{"compound": "gaseous Co(EtCp)2", "method": "r2SCAN-D4//ωB97X-D3(BJ)", "energy of the quartet relative to the doublet [kJ/mol]": 60.4}